Calculated properties

[HSE06 hybrid DFT] Cs2GeClBr5 in I4mm, tetragonal, Si replacing Ge, on 1 of 4 sublattice sites (remark: doubtful): calculated widest gap near the Fermi level = 2.147 eV
[HSE06 hybrid DFT] (100) CaMnNiP2 surface in I-4m2, tetragonal, slab thickness = 7.5 Å: density of states within about 0.2 eV of the Fermi level = 0.188 states/eV per atom, spin polarisation near the Fermi level = -12.15 %, largest spin moment on one atom = 3.785 μB
[HSE06 hybrid DFT] MgV2O4 in I41/amd, Nb substituting for Mg, 1 in 4 (remark: not the ground state; doubtful: the cell's symmetry or starting geometry may have kept it from a lower structure): density of states within about 0.4 eV of the Fermi level = 0.081 states/eV per atom
[r²SCAN+rVV10] CoTcCl6 in P-31m, trigonal, neutral missing Cl atom, 24-atom supercell: mean outward shift of the defect site's first shell of neighbours = 0.235 Å, largest shift of a host atom = 0.308 Å
[DFT (PBEsol)] CoNi2Zn in I4/mmm: lattice constant a = 3.545 Å, lattice constant c = 6.946 Å
[DFT (PBEsol)] AuCu2In4, thin (100)-oriented layer, roughly 11 angstroms thick, using the ordered phase's crystallographic axes, outermost indium atoms replaced by silver: calculated band gap = 0.00 eV
[rev-vdW-DF2] In4AlGaP2Bi4 in C222, orthorhombic: highest zone-centre vibration of the computed cell = 272.3 cm⁻¹, energy of mixing from In2GaPBi2 and In2AlPBi2 in the I-4m2 structure = 0.972 meV/atom
[vdW-DF3-opt2] InSiTe3, atomically thin sheet: ionization potential = 5.42 eV
[DFT (PBEsol)] (11-20) IrCo4Pt surface in P-3m1, trigonal, slab thickness = 7.8 Å: net moment = 1.29 μB per atom
[DFT (PBEsol)] Sc3Co2Al4 in P-6, hexagonal, Sn replacing Al (8-fold site), on 1 of 12 sublattice sites: density of states within about 0.4 eV of the Fermi level = 0.562 states/eV per atom, net spin moment of the cell = 0.000 μB, largest spin moment on one atom = 0.000 μB
[BEEF-vdW] LaPo in Fm-3m, neutral Po interstitial, 32-atom cell, Po-rich (remark: doubtful: it includes the strain energy of another functional's geometry): defect formation energy = 1.46 eV
[HSE06 hybrid DFT] Y2ScRh3, thin (010)-oriented layer, ≈14-Å-thick layer, film plane {110} in the underlying cubic frame, outermost Rh exchanged for Co (remark: doubtful): density of states within about 0.2 eV of the Fermi level = 0.531 states/eV per atom
[DFT (PBEsol)] MoNi5 in Cmmm, orthorhombic, Pt replacing Ni (site 3 of 3), on 1 of 30 sublattice sites: density of states within about 0.4 eV of the Fermi level = 1.061 states/eV per atom
[TASK] (001) Rb2CdF4 surface in I4/mmm, tetragonal, slab thickness = 6.9 Å: ionization potential = 5.63 eV
[HSE06 hybrid DFT] GeSe2 in I-42d, tetragonal, Te replacing Se, on 1 of 32 sublattice sites: substitution energy = 0.46 eV
[MS-PBEl] (100) Y2Au2Bi surface in P4/mbm, tetragonal, slab thickness = 3.9 Å (remark: doubtful: it includes the strain energy of another functional's geometry): surface energy = 0.95 J/m²
[TM] (110) YZrN2 surface in P4/mmm, tetragonal, slab thickness = 4.7 Å: calculated band gap = 0.00 eV
[DFT (PBEsol)] PtNiCu6 in C2/m: density of states within about 0.2 eV of the Fermi level = 0.421 states/eV per atom, shear modulus (Hill average) = 61.02 GPa, Young's modulus (Hill average) = 165.4 GPa, Poisson's ratio (Hill average) = 0.355, longitudinal speed of sound in a polycrystal = 4.915 km/s, transverse speed of sound in a polycrystal = 2.329 km/s
[MACE-MPA-0 (machine-learned potential)] (100) CdO surface in I4/m, tetragonal, slab thickness = 9.0 Å: surface energy = 0.42 J/m² [experiment: CdO (Fm-3m): mean surface energy = 0.5 J/m² (rough surface enthalpy from heat of dissolution of powder, heat of solution calorimetry)]
[MS-PBEl] Sc2HfGa in P4/mmm, (110) surface, 4.5 Å film (remark: doubtful: it includes the strain energy of another functional's geometry): surface energy = 1.25 J/m²
[r²SCAN+SOC] (0001) Y2Pt6P surface in R-3m, rhombohedral, slab thickness = 17.0 Å: calculated band gap = 0.00 eV
[MACE-MPA-0 (machine-learned potential)] Nb5Pt in Cmmm: energy of formation = -0.26 eV per atom
[HSE06 hybrid DFT] (100) Y2Sc2Ge2N surface in I4/mmm, tetragonal, slab thickness = 6.4 Å (remark: doubtful: it includes the strain energy of another functional's geometry): surface energy = 1.56 J/m²
[PBEsol+DMFT] Sr2PdNiAs4 in Pm: largest lasting moment of a d shell in the paramagnet = 0.067 μB, largest instantaneous moment of a d shell = 0.992 μB, mass enhancement of the quasiparticles = 1.127